DFT results

Task: estimate the rev-vdW-DF2 result for SiN(CH₃)₂* → N(CH₃)₂* + Si* on Mo(111) (remark: this method missed its lab check).
Answer: forward activation barrier from the adsorbed reactant 0.36 eV